{"formula": "TmCoC2", "sg": "Amm2, No. 38", "xc": "r²SCAN, quasi-harmonic to first order", "mean linear thermal expansion at 300 K by r2SCAN [10⁻⁶/K]": 7.2, "mean linear thermal expansion from 300 to 1000 K by r2SCAN [10⁻⁶/K]": 8.5, "mean Grüneisen parameter at 300 K by r2SCAN": 1.39, "thermal pressure coefficient at 300 K by r2SCAN [MPa/K]": 3.75}